{"formula": "(CH₃)₂NNH₂* to N(CH₃)₂* + NH₂* conversion on a chd-precovered Ru(0001) surface (1.9 chd per nm²)", "case": "1.59 nm² cell, chd: 1,3-cyclohexadiene", "xc": "harmonic transition-state theory on rev-vdW-DF2", "remark": "this method missed its lab check on clean surfaces' barriers; any barrier to entering the layer is left out; may be too fast, as any rise to the separated fragments isn't counted", "log10(sr) at 300 °C, with sr the reactive sticking coefficient without blocking by the layer": 0.0}